## [Cu(C6H5N3)(H2O)5]²⁺(aq), octahedral, doublet, ligand bound by 1 ring N, protonated at ring N; ligand, in any protonation state: benzotriazole
ωB97M-V/SMD//B3LYP-D4 with 12 explicit outer waters results
total IAO charge on the outer water molecules: 0.50 e

## GeCl4 on the 2×1 reconstructed Si(100) surface terminated by one Cl per dimer atom, associative (non-dissociative) adsorption at 0.85 nm⁻²
r²SCAN+rVV10 results
net charge of the adsorbed species by Bader partitioning: 0.00 e
E_vac(after adsorption) − E_vac(before adsorption): 0.04 eV

## bare Mo(110) versus AlN(0001), with NH2 on three in four of the top Al atoms and NH3 on the rest, initial uptake of MoO2Cl2 after the inhibitor aniline (100 Pa; a layer with a one-molecule gap in each cell wherever it stays), precursor pressure at the surface 10 Pa
transition-state theory on r²SCAN+rVV10 (no better than guessing on published processes) results
remark: this method missed its lab check on sticking probabilities; first steps on ideal surfaces, not a film's selectivity; the limits are for a further step that takes 1 s or no time; this approach missed its lab check on selectivity; uptake on AlN is rough; uptake on Mo(110) may be too high
lower bound on log10 of the ratio of uptake rates, Mo(110) to AlN, at 250 °C: 2.1
lower bound on log10 of the ratio of uptake rates, Mo(110) to AlN, at 400 °C: 2.9
lower bound on log10 of the ratio of uptake rates, Mo(110) to AlN, at 550 °C: 3.4
log10(uptake rate on Mo(110) / uptake rate on AlN) at 250 °C, upper limit: 5.4
log10(uptake rate on Mo(110) / uptake rate on AlN) at 400 °C, upper limit: 5.5
log10(uptake rate on Mo(110) / uptake rate on AlN) at 550 °C, upper limit: 5.5

## non-crystalline In-Ga oxide of metal composition In:Ga = 1:1, Ga atom (neighbours O at 1.90, 1.96, 1.99 and 2.17 Å; H at 1.67 Å; nearest metal Ga at 3.05 Å; 1.67 Å from the defect) at an O vacancy holding one H (charge +1; as H on metal; the missing O was bonded to 1 In and 2 Ga; nearest metals Ga at 1.8 Å, Ga at 2.2 Å, In at 2.5 Å, Ga at 2.8 Å and In at 3.6 Å)
HSE06 on r²SCAN geometries results
remark: such values missed their lab check; a learned potential made the glass
⁷¹Ga NMR quadrupolar coupling parameter C_Q: 17.2 MHz
quadrupolar asymmetry parameter ηQ: 0.85